| compound | space group | experiment | theory | remark | formation energy per atom [eV/atom] |
|---|---|---|---|---|---|
| TiZr₂TaSi₄ | Pmm2 | - | revPBE | doubtful: it includes the strain energy of another functional's geometry | -0.5 |
| TiNbWC₃ | P3m1 | - | DFT (r2SCAN) | - | -0.6 |
| Mn₂NiZnAl₄ | Pmmm | - | PET-OMat-S (machine-learned potential) | - | -0.3 |
| zinc sulphate (ZnSO₄) | F4̄3m | ZnSO4 (orthorhombic, Pnma): formation enthalpy = -980 kJ/mol | r2SCAN+rVV10 | - | -1.5 |
| ZrSnS₂Se₂ | Pm | - | rev-vdW-DF2 | - | -0.9 |
| LiZnGa₂ | P2/m | - | MACE-MPA-0 (machine-learned potential) | - | -0.2 |
| NbNiCuAl | P4mm | - | LAK | doubtful: it includes the strain energy of another functional's geometry | -0.2 |
| Nb₃Ga₂ | P4/mbm | - | DFT-PBE | - | -0.4 |
| AgCu₂In | Pm | - | revPBE+D3(BJ) | doubtful: it includes the strain energy of another functional's geometry | 0.1 |
| Pb₄Sn₂S₄TeSe | Amm2 | - | DFT-PBE | - | -0.5 |
| Ni2GeBi | Amm2 | - | DFT-PBE | - | -0.1 |
| Pt2SeTe3 | P-1 | - | DFT-PBEsol | - | -0.4 |